Crystal, Space group, System, Method, Remark, Result, observed
tetragonal NaAgGa2S4, I-42m, -, HSE12s, -, calculated band gap 2.51 eV, -
monoclinic NbVS4, C2/m, -, rVV10, -, net moment 0.27 μB per atom, -
tetragonal LaB6, P4/mmm, at the lattice parameters of PuB6, SevenNet-l3i5 (machine-learned potential), -, bulk modulus 199 GPa, "unstrained LaB6 (Pm-3m): bulk modulus = 170 GPa (200 K, from elastic constants)"
orthorhombic C10H6N4O4, Fmmm, at 1 GPa, r2SCAN+D3(BJ), -, calculated band gap 2.07 eV, -
trigonal TiMo3Se2Te6, P3m1, under biaxial strain of -1% in the (0001) plane, DFT-LDA, -, density of states within about 0.4 eV of the Fermi level 0.334 states/eV per atom, -
TiCo6Ge6, P6/mmm, "-3% uniaxial strain along [11-20], other dimensions held", MACE-MPA-0 (machine-learned potential), -, "energy relative to the unstrained cell 11.87 meV/atom; uniaxial stress, positive in tension -9.967 GPa", -
tetragonal ordered BeS0.5Se0.5, I-42d, under biaxial strain of -1% in the (100) plane, r²SCAN, doubtful, mean electron mass 0.35 electron masses, -
trigonal HfSn2SSe5, P3m1, +1.5% [1-100] uniaxial strain, HSE06+D3, -, volume 26.1 Å³ per atom, -